First-principles data

single Pb atom on freestanding GaS monolayer with one S vacancy in the top S layer, adsorbed from above, 63-atom sheet supercell / r2SCAN+rVV10 / energy of the highest occupied state referenced to the atom-side vacuum level -5.41 eV / E_LUMO − E_vac (atom side) -4.53 eV
polar orthorhombic (Pca21) HfO2 with S on 6.25% of the anion sites, stress-free, Hf32O60S4 cell, uniform polarization reversal with oxygen crossing the cation planes, through Pbcm / HSE06 on r2SCAN+rVV10 geometries (remark: not checked against measurements) / activation barrier for ferroelectric switching 108.9 meV per formula unit
CH₃CH₂I(ads) → CH₃CHI(ads) + H(ads) on Ru(0001) at an I precoverage of 4.9 nm⁻², A = 1.02 nm² / rev-vdW-DF2 (remark: this method missed its lab check on clean surfaces' barriers; the clean surface's value is doubtful) / change in apparent activation energy relative to the clean surface, both measured from the gas phase 1.57 eV
α-quartz silica (space group P3₂21), S at the O position next to Hf at the Si position, charge +3, spin 1/2, about C1 symmetry, nucleus: O with 1 S at 1.58 Å and 1 Si at 1.74 Å, 1.58 Å from the atom with the most spin / DD-PBE0 on HSE06 geometries / isotropic ¹⁷O HFCC -27.3 MHz / electron–nuclear dipolar coupling constant T for ¹⁷O (A∥ = A_iso + 2T) -29.8 MHz / C_Q(¹⁷O) -9.99 MHz / site spin magnetisation (Voronoi-cell integration) 0.160 electrons
lanthanum interstitial in amorphous GeO₂, net charge 0, mean of per-cell minimum-energy sites / HSE06 on r2SCAN geometries (remark: not checked against measurements; a learned potential made the glass; charge or spin leaves the guest in some cells) / solution energy relative to a free La atom -8.42 eV
(0001) face of beta-Si₃N₄ carrying 6.0 NH₂ sites and 6.0 NH sites per nm², band of the bend of NH bonded to two Si (the lower in wavenumber of 2 such; 3 modes per cell) at the reacting site before the step N-H* + HfI4 → N-HfI3* + HI, simulation cell of 1.5 nm² / r2SCAN+rVV10 / fraction of the band's vibrational character from the assigned motion 70 %
amorphous gallium-zinc oxide (2:1 Ga:Zn), O atom (neighbours Ga at 1.81 Å (which has 4 O), Ga at 1.87 Å (4 O), Ga at 1.95 Å (5 O); 3.78 Å from the defect) at an O vacancy holding one H (charge -1; as H on metal; the missing O was bonded to 2 Ga and 1 Zn; nearest metals Zn at 1.8 Å, Ga at 1.8 Å, Ga at 2.4 Å, Ga at 3.0 Å and Ga at 3.2 Å) / r2SCAN ΔSCF (remark: not checked against measurements; a learned potential made the glass; it may ionize in a larger cell; metals trap two of the electrons; without the cell's charged background, about 0.2 eV higher per unit of positive charge) / ΔE_B(O 1s) with respect to the pristine-film O average 0.21 eV
anatase titanium dioxide, Mn at the Ti position, charge +1, spin 2, about Cs symmetry, nucleus: O with 1 Mn at 1.94 Å and 2 Ti at 2.10 to 2.32 Å, 1.94 Å from the atom with the most spin / r2SCAN on HSE06 geometries (remark: a lower, rearranged state exists; a state with opposed spins is lower; the ground state is unsure) / C_Q(¹⁷O) -11.5 MHz / site spin magnetisation (Voronoi-cell integration) 0.805 electrons
tetragonal tantalum arsenide (TaAs) (space group I4₁md), unsupported nanowire of diameter 1.62 nm with its axis along [110], made, wire stoichiometry Ta₂₉As₂₉, 58 atoms in the 1D unit cell, temperature 300 K, axial current flow / PBEsol on rescaled r2SCAN geometries (remark: not checked against measurements; partly reconstructed from the ideal cut; a lower structure may have been missed) / G_ball 3.42 G₀ / ballistic electrical conductance divided by cross-section area 0.129 ×10¹⁵ S/m² / ballistic conductance per unit area relative to bulk 2.96 / fraction of bulk conductivity at the same constant scattering time 0.765
β-Ga₂O₃, clean (010) surface, ordered monolayer of the amine C8H19N (R-NH2 → RNH2*, R = octyl), 2.91 molecules/nm², 2 per cell / r2SCAN+rVV10 on rev-vdW-DF2 geometries (remark: not checked against measurements; the uncoated surface has a lower, rebuilt form; includes a rearrangement of the surface) / reaction energy per molecule relative to the uncoated surface and gas-phase molecules (negative = favorable) -2.43 eV
fluorinated wurtzite ZnO(10-10) with 11.9 F per nm², etch step *ZnF2 + HCl(g) → *ZnF2-Cl + H (on 1 O), where Cl is shared with Zn (HCl splitting its H-Cl bond), in-plane cell area of 1.34 nm² / rev-vdW-DF2//r2SCAN+rVV10 (remark: not checked against measurements; the surface is metastable, as it has a lower form) / reactant adsorption energy (negative if bound) -0.27 eV / product energy minus the sum of the isolated reactant energies -0.90 eV
N on O's site near the interface of amorphous HfO2 on amorphous InGaZn4O7, 1.7 Å into the amorphous HfO2 from interface 2, at a site bonded to 3 Hf / HISS (remark: one site in one model; a metastable level in HSE06; the same calculation in HSE06 missed its lab check) / E_t − E_v (+1/0), a-InGaZn₄O₇ 2.96 eV
zinc-blende silicon carbide, Co at the C position, q = +2, S = 1/2, Co displaced into an interstitial-vacancy-like configuration, defect density 1e20 cm⁻³, without electron-phonon scattering / PBEsol (partly with r2SCAN force constants) + T-matrix and Boltzmann transport (remark: the same calculation in r2SCAN missed its lab check on dopants that give free carriers; the defect's scattering is probably a little low; leaves out scattering by the defect's spin or reorientation; may not be converged in the phonon mesh; from a small supercell, whose images affect the defect strongly; the force constants are rough; sensitive to a small gap between the defect's levels) / κ_lat at 300 K with the defect modeled as a pure force-constant perturbation 178 W/m·K
Ru_2 on clean C54 TiSi₂(001), lowest-energy configuration found, surface reaction allowed / r2SCAN+rVV10 (remark: this method missed its lab check; may include a change of the surface itself; it reacts with the surface, and a lower structure may well be missing; the thin slab distorts; the surface is metastable, as it has a lower form) / energy per atom to break the cluster up completely into isolated adatoms on the surface 0.07 eV
gallium phosphide (GaP), P vacancy next to Te at the P position, charge 0, atom: Te with 4 Ga at 2.63 to 2.99 Å, part of the defect / r²SCAN / QTAIM atomic charge of Te in the ground state -0.49 e
the reaction TiCpCl3* → Ti(cyclo[CCHCHCHCH])Cl3* + H* on Al-terminated Al3Ti(110) precovered with 17.1 Al per nm², 1.4 nm² cell / r2SCAN+rVV10//rev-vdW-DF2 (remark: the same calculation in rev-vdW-DF2 missed its lab check on clean surfaces' barriers; the surface itself rearranges; the barrier may be too low, as DFT didn't follow the whole path; DFT didn't follow the whole path) / transition-state energy relative to the gas-phase reactant 0.21 eV / change in apparent activation energy relative to the clean surface, both measured from the gas phase 0.30 eV
tetragonal hafnium silicate (HfSiO₄) (space group I4₁/amd), P at the Si position next to La at the Hf position, charge -2, C1 symmetry, atom: the defect's P, with 3 O and 1 Si as neighbours / PBEsol at r2SCAN's lattice / Einstein frequency along the stiffest axis (all other atoms fixed) 724 cm^-1
sinoite (disilicon dinitride oxide), vanadium at the Si position, charge 0, spin 1/2, about C1 symmetry, nucleus: Si with 1 O at 1.62 Å and 3 N at 1.71 to 1.73 Å, 2.97 Å from the atom with the most spin / HSE06 (remark: the isotropic part lacks core polarization) / ²⁹Si A-tensor principal component of least magnitude -13.8 MHz / median-magnitude eigenvalue of A(²⁹Si) -14.4 MHz / silicon-29 hyperfine interaction along the principal axis of strongest coupling -17.8 MHz
MoS₂ monolayer with 5.7 added O atoms/nm², recoil ejection of S from the surface, kick along the outward normal to the S atom, which has 2 S-Mo and 1 S-S bonds to the surface and lies 4.55 Å below the highest atom, 1.40 nm² cell at 0 K / r²SCAN / mean S–Mo anchoring bond length, pre-kick 2.41 angstrom / length of its S-S bond to the surface (before the kick) 2.34 Å / net atomic charge from Bader analysis of the S atom about to be kicked -0.37 e / average net atomic charge (Bader) per Mo atom bonded to it before the recoil is applied 1.17 e / average net atomic charge (Bader) per S atom bonded to it before the recoil is applied 0.18 e
AlP (space group F-43m), cleavage on the (111) plane, cut between atomic planes 2.37 Å apart, with Al outermost on one side and P on the other / HSE06 on r2SCAN geometries (remark: not checked against measurements; may depend on the slab's thickness) / ideal work of separation to form two surfaces relaxed with (1×1) periodicity 3.73 J/m2
Mo/Ag(111) (single adatom, 3% biaxial compression) / RPBE (remark: the same calculation in r2SCAN+rVV10 missed its lab check on metal adatoms) / adsorption energy referenced to the isolated gas-phase atom (negative if bound) -1.338 eV
amorphous In-Ga-Zn-O (In:Ga:Zn = 2:3:1), O atom (bonded to 1 In, 1 Ga and 1 Zn; 2.51 Å from the defect) at an O vacancy holding one H (charge -1; as H on metal; the missing O was bonded to 1 In, 1 Ga and 1 Zn; nearest metals In at 1.8 Å, Zn at 2.1 Å, Ga at 2.3 Å, In at 3.2 Å and In at 3.3 Å) / r²SCAN (remark: such values missed their lab check; a learned potential made the glass; it may ionize in a larger cell; metals trap two of the electrons, and in HSE06 such forms are almost never as stable as charge +1; includes a lasting rearrangement of the glass; the sign means little, as η is near 1) / ¹⁷O QCC (C_Q) -3.31 MHz / η (EFG) 0.97
the reaction Si2H6* → 2 SiH3* on Ni/Si-terminated NiSi(111) precovered with 1.9 (EtCp) per nm², 1.54 nm² cell / RPBE//rev-vdW-DF2 (remark: the barrier may be far too high, as the top wasn't joined to the reactant; no saddle, as the path falls straight to the products; the reactant is unbound in this method, so this means little) / energy of the highest point on the proposed path relative to the adsorbed reactant 0.97 eV
oxygen diffusion from below toward the Ir(111) surface, initial state: most stable site 2.15–4.3 Å deep, final state: most stable subsurface site down to 2.15 Å, moving atom: the most weakly adsorbed of 9 O per cell (15.5 nm⁻²), others remain adsorbed / BEEF-vdW + harmonic transition-state theory on rescaled rev-vdW-DF2 geometries and vibrations (remark: not checked against measurements; a lower route may have been missed; the saddle leads to a state with a displaced host atom) / log₁₀ k (T = 200 °C, k in s⁻¹) -9.7 / log₁₀ k (T = 300 °C, k in s⁻¹) -5.7 / log₁₀ k (T = 400 °C, k in s⁻¹) -2.9
cubic zinc selenide (ZnSe) (space group F-43m), under uniaxial tension along [110], all other stress components relaxed / r²SCAN / volume change at 15% tensile strain 4.3 % / volume change at 17.5% tensile strain 4.5 % / volume change at 20% tensile strain 4.6 % / volume change at 22.5% tensile strain 4.5 % / volume change at 25% tensile strain 4.3 % / volume change at 27.5% tensile strain 4.0 %
gaseous BF2(NH2), name: aminodifluoroborane / binary-encounter-Bethe (BEB) theory on Hartree-Fock orbitals with an ωB97M-V threshold (remark: this method missed its lab check) / maximum total electron-impact ionization cross section 5.56 Å²
hexagonal Al₃Ir (space group P6₃/mmc), Ir vacancy / r²SCAN (remark: not checked against measurements; its lowest form is Al vacancy plus Al on Ir's site; a lower path may exist; may depend on the cell's size; may not be converged with the cell's size; uses lower magnetic states in which it wasn't relaxed; the crystal distorts easily, so it may depend on the cell) / in-plane migration volume ΔV_m (basal plane) 4.5 Å^3 / ν* (Vineyard), ⊥ c 11 THz / absolute value of the imaginary vibrational frequency at the transition state for diffusion within the basal plane 3.6 THz
cubic GaAl₃P₄ (space group P-43m), Bi at the Al position, chemically ordered alloy / r2SCAN with HSE06 band edges / most positive stable charge state 2 e / lowest stable charge state 0.00 e
freestanding HfO₂ membrane with (110) faces and 12 cation layers, derived from the tetragonal P42/nmc polymorph, indices defined for lattice constants 3.6, 3.6, 5.2 Å, nothing adsorbed / r2SCAN+rVV10 (remark: not checked against measurements; it may have no barrier to the lower form; only metastable) / mean surface M–(μ_4-O) bond distance 2.23 angstrom / average net atomic charge (Bader) of surface oxygen with 4 cation neighbors -1.35 e
splitting of CH₃CCH* into CH₃C* + CH* on the mixed cobalt/silicon-terminated CoSi₂(110) surface / optB88-vdW//rev-vdW-DF2 (remark: not checked against measurements) / Δ_rE for separately adsorbed species 0.37 eV
zinc-doped BeO, hexagonal BN-like polymorph with planarity enforced, 50% cation-site doping, σ = 0, single SQS configuration, Be₂₄Zn₂₄O₄₈ / r²SCAN (remark: not checked against measurements) / a-axis length 3.024 angstrom / c 4.889 angstrom
gaseous InMe2(acac), name: (acetylacetonato)dimethylindium / binary-encounter-Bethe (BEB) theory on G0W0 levels//ωB97X-D3(BJ) (remark: this method missed its lab check) / maximum total electron-impact ionization cross section 26.8 Å²